At the DFT-HSE06 level, interstitial H adjacent to La incorporated on the Hf sublattice in ferroelectric orthorhombic HfO$_2$ (charge +1, spin 1/2, about C1 symmetry) (remark: a lower, rearranged state exists; the electron may be partly the host's own) shows a total spin-up minus spin-down population of the H atoms of 0.00 electrons, a total spin-up minus spin-down population of the Hf atoms of -0.02 electrons, a total spin-up minus spin-down population of the La atoms of 0.03 electrons and a total spin-up minus spin-down population of the O atoms of 0.99 electrons.
At the LAK on r²SCAN geometries level, an O atom (bonded to 1 In and 3 Zn; 2.93 Å from the defect) at interstitial H (charge -1; as H on metal; nearest metals Zn at 1.6 Å, In at 1.9 Å, Zn at 2.2 Å, Zn at 3.1 Å and In at 3.2 Å) in a-In-Zn-O (cation ratio In:Zn = 1:5) (remark: such values missed their lab check; a learned potential made the glass; usually not the lowest form at this charge; includes a lasting rearrangement of the glass) shows a ¹⁷O quadrupolar coupling constant C_Q of 2.95 MHz.
At the r²SCAN+rVV10 on r²SCAN geometries level, one impact of a neutral 50 eV Ar atom on α-quartz SiO2(0001) with 9.7 geminal silanols per nm², after 6.3 exchanges per nm² of OH for Cl (incident along the normal, aimed at a point 0.1 Å from the highest Si atom, on a line that passes 1.97 Å from Cl 2.7 Å above the top and 1.32 Å from H 1.7 Å above the top, slab at 0 K, at the moment of the greatest force on the projectile) (remark: not checked against measurements; one trajectory, not a mean) shows a relative potential energy (reference: substrate at rest, projectile far from the surface) of 21.32 eV.
At the DD-PBE0 on HSE06 geometries level, Nb on C's site in C [Fd-3m] (charge 0, spin 1/2, about D2d symmetry) shows a total spin-up minus spin-down population of the C atoms of 0.34 electrons and a total spin-up minus spin-down population of the Nb atoms of 0.66 electrons.
At the PBEsol on HSE06 geometries level, Cd incorporated on the Si sublattice in beta-Si$_3$N$_4$ [P6$_3$/m] (charge 0, spin 1, about Cs symmetry, nucleus: Si with 4 N at 1.72 to 1.73 Å, 1.73 Å from the atom with the most spin) (remark: the isotropic part lacks core polarization) shows an isotropic ²⁹Si hyperfine parameter A$_{iso}$ of 10.1 MHz and an A$_{dip}$(²⁹Si) (A∥ = A$_{iso}$ + 2A_dip) of -0.15 MHz.
According to r²SCAN on r²SCAN+rVV10 geometries, a surface O atom (bonded to H and Zr, and to Hf of the adsorbate; 0.4 Å above the adsorbate-free surface's top heavy atom) beside intact adsorbed HfCp(NMe2)3 on monoclinic ZrO$_2$($\bar{1}$11) hydroxylated to 4.5 bridged OH groups/nm² (coverage 0.75 per nm²) (remark: partly dissociated, with a bond stretched by over 18%; at best metastable, as a reacted form is lower; a bond of the surface opens) has an O Bader charge (ground state) of -1.37 e and a Q$_{Bader}$ of O (final state, incl. core-hole charge) of -0.87 e.
At the DFT-PBEsol level, polar o-HfO$_2$ co-doped with cation-site Y (6.25%) and anion-site H (3.12%) (stress-free, one quasi-random Hf30Y2O62H2 cell, single domain, axis 1 the long one and 3 along the polarization as counted from fluorite) (remark: not checked against measurements) shows an elastic stiffness constant C$_{11}$ of 374 GPa, an elastic stiffness constant C$_{22}$ of 385 GPa, an elastic stiffness constant C$_{33}$ of 378 GPa, an elastic stiffness constant C$_{23}$ of 129 GPa, an elastic stiffness constant C$_{13}$ of 115 GPa and an elastic stiffness constant C$_{12}$ of 148 GPa.
According to HSE06-D3(BJ)//r²SCAN+rVV10, the reaction O-H* + Ti(NMe2)4 → O-Ti(NMe2)3* + HNMe2 (first ligand exchange) on hydroxylated β-Ga$_2$O$_3$(010) with a terminal-OH coverage of 5.8 per nm² and a bridging-OH coverage of 5.8 per nm² (1.37 nm² cell) (remark: r2SCAN+rVV10 missed its lab check on barriers; a lower path may exist) has an activation barrier relative to the adsorbed state of 0.11 eV, an energy of the transition state above the separated reactants of -0.98 eV, an activation energy of the reverse reaction starting from the adsorbed products of 0.73 eV and an overall activation energy, largest rise from any state to a later one, with desorption included of 0.27 eV.
At the r²SCAN with semicore states level, an O atom (bonded to 2 In and 1 Zn at 1.87 to 2.28 Å) in a-In-Zn-O (cation ratio In:Zn = 1:1) (defect-free, quenched sample 6) (remark: such values missed their lab check; a learned potential made the glass) shows a ¹⁷O quadrupolar coupling constant C_Q of 4.28 MHz.
According to G0W0@ωB97X-D3(BJ)//ωB97X-D3(BJ), gaseous HfCp(OMe)3 (name: (cyclopentadienyl)trimethoxohafnium) (remark: not checked against measurements) has an E$_B$ of occupied level 7 (numbered from the HOMO, degenerate levels grouped) of 13.9 eV, an E$_B$ of occupied level 8 (numbered from the HOMO, degenerate levels grouped) of 15.0 eV, an E$_B$ of occupied level 9 (numbered from the HOMO, degenerate levels grouped) of 15.0 eV, an E$_B$ of occupied level 10 (numbered from the HOMO, degenerate levels grouped) of 15.2 eV, an E$_B$ of occupied level 11 (numbered from the HOMO, degenerate levels grouped) of 17.7 eV and an E$_B$ of occupied level 12 (numbered from the HOMO, degenerate levels grouped) of 18.2 eV.
According to DFT-r2SCAN, 4H-SiC (P63mc) with Se on 6.25% of the Si sites (3.0×10²¹ cm⁻³) (periodic array of neutral dopants, site beside 4 C (quasi-cubic), at the undoped r2SCAN lattice, lowest competing form, site symmetry 3m) (remark: not checked against measurements) has an energy relative to the preferred form with site symmetry m of 0.15 eV, an avg. NN bond length at the Se atom of 2.058 angstrom, a shortest Se nearest-neighbor distance of 1.985 angstrom, a longest bond length around Se of 2.082 angstrom and a displacement of the Se atom from its ideal lattice site of 0.06 angstrom.
According to DFT-r2SCAN, substitutional arsenic on the silicon site in the vicinity of the polar-face 4H-SiC/SiO$_2$ interface (2.5 Å into the amorphous SiO2 from interface 2, the C face, (000-1), of 4H-SiC against SiO2, at a site bonded to 1 C + 3 O) (remark: one site in one model; its depth differs with its charge; the same calculation in HSE06 missed its lab check) has an effective correlation energy U_eff at charge state 0 of 0.79 eV.